Computed values

- quartz (SiO2) (space group P3_221, trigonal), sulfur–vacancy complex (SO–VSi), charge -2, atom: S with 1 O at 1.71 Å and 1 Si at 2.13 Å, part of the defect: r2SCAN Bader charge of S (ground state) -0.15 e
- bare (111)-oriented iridium surface, S atom (bonded to H and C, and to Ir of the surface) of intact adsorbed MeSH, 0.98 nm⁻² coverage: r2SCAN on r2SCAN+rVV10 geometries Bader charge of S (ground state) 0.15 e, Bader charge of S (with the core hole, counting its charge) -0.06 e, adsorbate's gain of Bader electrons with the core hole (which overstates the charge transfer) 0.67
- molybdenite (MoS2) (space group P6_3/mmc, hexagonal), chlorine–hydrogen complex (Cl(S)–H(i)), 2H polytype, at the measured lattice, charge 0, atom: S with 3 Mo at 2.38 to 2.42 Å, 3.7 Å from the defect: r2SCAN Bader charge of S (ground state) -0.64 e, change in the Bader charge of S (from the perfect crystal) -0.02 e
- cubic Cu (space group Fm-3m, cubic), S substituting for Cu at an extrinsic stacking fault (ESF) on (111): r2SCAN Bader charge of S (on the site nearest the fault plane) -0.75 e, distance from S to its nearest atom (on the site nearest the fault plane) 2.557 Å, Bader charge of S (far from the fault) -0.75 e, distance from S to its nearest atom (far from the fault) 2.559 Å, relaxation volume (far from the fault) 4.0 Å³
- monoclinic HfO2 (space group P21/c), S on O's site, charge +2, on the O site with 3 Hf at 2.04 to 2.14 Å, atom: S with 1 O at 1.72 Å and 5 Hf at 2.49 to 3.33 Å, part of the defect: r2SCAN Bader charge of S (ground state) -0.12 e
- bare (111)-oriented rhodium surface, S atom (in C4H9S; bonded to C, and to 3 Rh of the surface) of reacted BuSH (split into C4H9S (on Rh) and H (on Rh)), 1.01 nm⁻² coverage: r2SCAN on r2SCAN+rVV10 geometries (remark: other products may be lower) Bader charge of S (ground state) -0.17 e, Bader charge of S (with the core hole, counting its charge) -0.28 e, adsorbate's gain of Bader electrons with the core hole (which overstates the charge transfer) 0.98
- bare Mo(110), S atom (bonded to H and C, and to 2 Mo of the surface) of intact adsorbed EtSH, coverage 0.89 per nm²: r2SCAN on r2SCAN+rVV10 geometries (remark: at best metastable, as a reacted form is lower) Bader charge of S (ground state) -0.24 e, Bader charge of S (with the core hole, counting its charge) -0.39 e, adsorbate's gain of Bader electrons with the core hole (which overstates the charge transfer) 0.76
- 2H-WS2, carbon–vacancy complex (CS–VW), 2H phase, at the experimental lattice parameters, q = -2: r2SCAN Bader charge of S (one atom 2.0 Å from the defect's centre) -0.28 e, Bader charge of W (one atom 2.2 Å from the defect's centre) 1.44 e, Bader charge of S (one atom 2.5 Å from the defect's centre) -0.26 e, Bader charge of S (one atom 2.6 Å from the defect's centre) -0.62 e, Bader charge of S (one atom 2.7 Å from the defect's centre) -0.67 e, Bader charge of W (one atom 2.9 Å from the defect's centre) 1.26 e